Computed values

We ran DFT (r2SCAN) on a dilute Hf impurity in Mo2V2C3 (C2/m) and found that its solution energy of Hf relative to its pure element is -1.34 eV, its solution energy of Hf at the solubility limit is 0.63 eV and its change in supercell volume due to one Hf atom is 3.3 Å³.
When a dilute Hf solute in TiCr2 (Fd-3m) is calculated with DFT (r2SCAN), the solution energy of Hf relative to its pure element is 0.15 eV, the solution energy of Hf at the solubility limit is 0.20 eV and the change in supercell volume due to one Hf atom is 4.3 Å³.
We ran DFT (r2SCAN) on a dilute Hf solute in Ti2Rh5Al (Pbam) and found that its solution energy of Hf relative to its pure element is -2.34 eV, its solution energy of Hf at the solubility limit is 0.11 eV and its change in supercell volume due to one Hf atom is 4.8 Å³.
We ran DFT (r2SCAN) on a dilute Hf impurity in Ti3B4 (Immm) and found that its solution energy of Hf relative to its pure element is 0.09 eV, its solution energy of Hf at the solubility limit is 0.18 eV and its change in supercell volume due to one Hf atom is 4.5 Å³.